Computed values

When Ru3NiAl6 in Amm2 is calculated with PBEsol+DMFT, the largest lasting moment of a d shell in the paramagnet is 0.117 μB and the largest instantaneous moment of a d shell is 1.369 μB.

When an atomically thin sheet of WSTe in R3m (1 layer) is calculated with GW (G0W0@r²SCAN), the calculated smallest direct gap is 2.541 eV.

When IrAu8 in I4/mmm is calculated with hybrid DFT (HSE06), the formation energy is 0.18 eV per atom.

When an aluminum atom occupying a nickel lattice site (site 1 of 2) in HfTaNi6 in P-6m2 (1 in 18) is calculated with hybrid DFT (HSE06), the substitution energy is 0.20 eV.

When the (11-20) surface of In2Al2PAs3 in P3m1 (6.2 Å film) is calculated with DFT (r2SCAN), the surface energy is 0.64 J/m².

We ran DFT-PBEsol on a (100)-oriented surface of In2STe2 in Imm2 (6.5 Å film) and found that its calculated band gap is 1.22 eV.

When Al3GaTeSeS2 in Pm is calculated with hybrid DFT (HSE06), the calculated band gap is 2.17 eV.

When Cu4Al3GaO8 in C2/m is calculated with DFT-PBEsol, the formation energy is -1.96 eV per atom.

When the (11-20) surface of MgCd4Se2Te3 in R3m (8.9 Å film) is calculated with DFT (r2SCAN), the ionization energy is 5.81 eV.

We ran GAM on a tellurium atom occupying an iodine lattice site in a sheet of CdI2 (1 in 24) and found that its net spin moment of the cell is 1 μB and its largest spin moment on one atom is 0.263 μB.

We ran optB88-vdW on a neutral vacant phosphorus site (site 2 of 2) in Al7P4As3 in P1 (28-atom cell) (remark: doubtful: the moment doesn't fit the electron count, so bands are partly filled on this k-mesh) and found that its net spin moment of the cell is 0.833 μB and its largest spin moment on one atom is 0.154 μB.

When NbW4S10 in Cm is calculated with rev-vdW-DF2, the density of states within about 0.4 eV of the Fermi level is 0.244 states/eV per atom.

We ran rVV10 on an atomically thin sheet of Pt2Se3Te in C2/m (3 layers) and found that its density of states within about 0.2 eV of the Fermi level is 0.274 states/eV per atom.

Measurements on CdBr2 (R-3m) find a band gap of 4.5 eV. We ran HSE06@PBE on CdCl2-type CdBr2 and found that its calculated band gap is 3.86 eV.

When the (11-20) surface of Ge2SeTe in R3m (4.1 Å film) is calculated with DFT (r2SCAN), the surface energy is 0.21 J/m².

When Y4CSe2 in Cmmm is calculated with DFT (r2SCAN), the density of states within about 0.4 eV of the Fermi level is 0.536 states/eV per atom.

When BaReF6 in R-3m is calculated with DFT-PBEsol, the elastic constant C44 is 19.45 GPa, the largest spin moment on one atom is 1.692 μB, the Poisson's ratio (Hill average) is 0.321, the longitudinal speed of sound in a polycrystal is 3.704 km/s, the transverse speed of sound in a polycrystal is 1.903 km/s and the elastic Debye temperature is 258.8 K.

When a mercury atom occupying an aluminum lattice site in Ga3AlPAs3 in Pmm2 (1 in 4) is calculated with WC (remark: doubtful: it includes the strain energy of another functional's geometry), the substitution energy is 1.76 eV.

We ran DFT-PBEsol on a (11-20)-oriented surface of V2CGe in R3m (4.4 Å film) and found that its work function is 3.88 eV.

We ran DFT (r2SCAN) on a (100)-oriented surface of K3NiO2 in P42/mnm (9.0 Å film) and found that its calculated band gap is 0.25 eV.

We ran DFT-PBEsol on the (100) surface of Au2SnBi in Pmmn (11.0 Å film) and found that its surface energy is 0.71 J/m².

When a (010)-oriented surface of Hf2NiGe2 in C2/m (5.9 Å film) is calculated with DFT-PBEsol, the density of states within about 0.2 eV of the Fermi level is 0.851 states/eV per atom.

We ran hybrid DFT (HSE06) on a (11-20)-oriented surface of Ca2LaAg2Ge2 in R-3m (9.1 Å film) and found that its calculated band gap is 0.00 eV.

We ran DFT (r2SCAN) on Cu2ZnGeS3Te in Cm and found that its lattice constant a is 7.785 Å, its lattice constant b is 7.658 Å and its lattice constant c is 6.695 Å.

When a (010)-oriented surface of BeZnTe2 in Pmc21 (14.3 Å film) is calculated with hybrid DFT (HSE06), the calculated smallest direct gap is 2.755 eV.

We ran DFT-PBEsol on Pd6Pt2In in Immm and found that its formation energy is -0.22 eV per atom.

We ran vdW-DF2 on neutral tungsten on the molybdenum site (site 1 of 2) in WMo3Se6Te2 in P-6m2 (36-atom cell, from the pure elements) (remark: doubtful: it includes the strain energy of another functional's geometry) and found that its formation energy is 0.48 eV.

When a neutral vacant selenium site (4-fold site) in In2Se5 in I4/m (28-atom cell) is calculated with DFT-PBEsol (remark: doubtful: the moment doesn't fit the electron count, so bands are partly filled on this k-mesh), the net spin moment of the cell is 0.811 μB and the largest spin moment on one atom is 0.080 μB.

We ran DFT-PBEsol on a phosphorus atom occupying a tellurium lattice site (next to 3 Cd and 1 Zn) in CdZn4Se2Te3 in Cm (1 in 9) and found that its substitution energy is 0.84 eV.

When a film, in (110) orientation, of Hf2Au3Cu (about 7 Å thick, with Pd for the outermost Au) is calculated with WC, the work function is 3.98 eV.

We ran DFT-PBEsol on a (11-20)-oriented surface of NiAgBi2 in P-3m1 (12.9 Å film) (remark: doubtful) and found that its density of states within about 0.2 eV of the Fermi level is 0.464 states/eV per atom.

When a (100)-oriented surface of CaAg2SiSe4 in I222 (14.1 Å film) is calculated with rev-vdW-DF2 (remark: doubtful: it includes the strain energy of another functional's geometry), the surface energy is 0.38 J/m².